WP2 [C2/m], Sc substituting for W, 16.7% Sc
functional: MN15-L
remark: doubtful: the average over energy may be far from the value at the Fermi level itself, and can even change the other way
near-Fermi-level density of states (DOS, window half-width ≈ 0.4 eV): 0.278 states/eV per atom

NbAu2 [P6/mmm], Pd substituting for Au, 1 in 18
functional: DFT-r2SCAN
near-Fermi-level density of states (DOS, window half-width ≈ 0.4 eV): 0.317 states/eV per atom

GaPt₁₂Y₃ [P4/mmm], neutral H interstitial defect, 32-atom host supercell
functional: optPBE-vdW
near-Fermi-level density of states (DOS, window half-width ≈ 0.4 eV): 0.570 states/eV per atom

Nb₂HfC₂ [C2/m], Y dopant on a Hf site, 1 in every 7 substituted
functional: DFT-r2SCAN
near-Fermi-level density of states (DOS, window half-width ≈ 0.4 eV): 0.333 states/eV per atom

r-Al₂Ti, Mg dopant on a Ti site, 25% Mg substitution
functional: MS1
near-Fermi-level density of states (DOS, window half-width ≈ 0.4 eV): 0.398 states/eV per atom

Hf7TiCo4Au4 [Cm]
functional: BEEF-vdW
near-Fermi-level density of states (DOS, window half-width ≈ 0.4 eV): 0.672 states/eV per atom

Zn₃Au₄Ni [P4/mmm]
functional: OFR2
near-Fermi-level density of states (DOS, window half-width ≈ 0.4 eV): 0.447 states/eV per atom

CrMo₄V₈ [C2/m]
functional: HSE03
near-Fermi-level density of states (DOS, window half-width ≈ 0.4 eV): 0.912 states/eV per atom

TaSi2 [P3112], W substituting for Si, 1 in 18
functional: DFT-r2SCAN
near-Fermi-level density of states (DOS, window half-width ≈ 0.4 eV): 0.317 states/eV per atom

InMg₅ [Cmmm], neutral In on the Mg site (site 3 of 3), 36-atom host supercell
functional: DFT-HSE06
near-Fermi-level density of states (DOS, window half-width ≈ 0.4 eV): 0.373 states/eV per atom

CuPb₂O₂F₂ [Fmmm]
functional: v2-sregTM
near-Fermi-level density of states (DOS, window half-width ≈ 0.4 eV): 0.277 states/eV per atom

SnGe₁₃ [P1], neutral Ge vacancy (site 2 of 13), 28-atom host supercell
functional: DFT-r2SCAN
near-Fermi-level density of states (DOS, window half-width ≈ 0.4 eV): 0.182 states/eV per atom

AgAuZr₂ [P4/mmm], neutral C interstitial defect, 32-atom host supercell
functional: DFT-HSE06
near-Fermi-level density of states (DOS, window half-width ≈ 0.4 eV): 0.816 states/eV per atom

Bi₂O₂Te [I4/mmm], Cl dopant on a Te site, 1 in every 5 substituted
functional: DFT-r2SCAN
near-Fermi-level density of states (DOS, window half-width ≈ 0.4 eV): 0.129 states/eV per atom

UCo2Si2 [Fmmm]
functional: DFT-PBEsol
near-Fermi-level density of states (DOS, window half-width ≈ 0.4 eV): 1.661 states/eV per atom
largest single-site spin moment (m_max): 1.296 μB

TaHf₃O [R3̄m]
functional: OFR2
near-Fermi-level density of states (DOS, window half-width ≈ 0.4 eV): 0.589 states/eV per atom